LaB6 (Pm-3m)
functional: MACE-MPA-0 (machine-learned potential)
remark: without LO-TO splitting
maximum zone-center phonon frequency (no LO-TO splitting): 1246 cm^-1
experiment: highest zone-centre phonon 1262 cm⁻¹ (single crystal, A1g mode, highest of the Raman-active modes, Raman scattering)

AlGaNAs (P3m1), +3% [11̄00] uniaxial strain
functional: DFT-PBEsol
volume per atom: 16.6 Å³ per atom

GeSb₂S₂Te₂, two-dimensional crystal, +1.6% in-plane biaxial strain
functional: DFT (LDA)
lowest optical-branch frequency at the BZ center (negative for an imaginary mode): 41.30 cm^-1

ZnCd₃SSe₃ (Cm)
functional: PET-OMAD-S (machine-learned potential)
volume per atom: 25.7 Å³ per atom